Calculated properties

According to rigid-ion Morse (force field), Mg$_{3}$Mn$_{4}$O$_{7}$ (Immm) (under biaxial strain of -2.4% in the (100) plane) has an energy difference ΔE with respect to the unstrained lattice of 11.05 meV atom⁻¹ and a direction-averaged in-plane stress σ$_{ip}$ (positive for tension) of -7.345 GPa.

According to rigid-ion Morse (force field), A-Gd$_{2}$O$_{3}$ ([0001] axis strained uniaxially by +2.4%) has an energy difference ΔE with respect to the unstrained lattice of 1.811 meV atom⁻¹ and a σ (uniaxial, tension positive) of 1.611 GPa.